Calculated properties

compound	space group	system	functional	remark	isotropic hyperfine parameter a(⁶⁹Ga) [MHz]	⁶⁹Ga anisotropic hyperfine parameter b (A∥ = a + 2b) [MHz]
wurtzite GaN	-	germanium substitutional on gallium neighboring the gallium vacancy, charge +1, spin 3/2, about C1 symmetry, nucleus: Ga with 4 N at 1.93 to 1.94 Å, 1.94 Å from the atom with the most spin	DD-PBE0 on HSE06 geometries	the ground state is unsure; the isotropic part lacks core polarization	-31.7	1.04
monoclinic Ga2O3	-	magnesium substitutional on gallium neighboring the oxygen vacancy, charge 0, spin 1/2, on the O site with 3 Ga at a mean 1.91 Å and the Ga site with 6 O at a mean 2.00 Å, about C1 symmetry, nucleus: Ga with 3 O at 1.84 to 1.87 Å, with the most spin	PBEsol on HSE06 geometries	this charge is never the stable one; the isotropic part lacks core polarization	2057	63.6
indium gallium zinc oxide (InGaZnO4)	P2/m, monoclinic	fluorine substitutional on oxygen neighboring interstitial fluorine, Ga and Zn ordered in rows, charge +1, spin 1/2, on the O site with 2 Ga and 2 Zn at a mean 1.99 Å, about C1 symmetry, nucleus: Ga with 5 O at 1.89 to 2.09 Å, 3.5 Å from the atom with the most spin	DD-PBE0 on HSE06 geometries	the isotropic part lacks core polarization	-55.2	1.77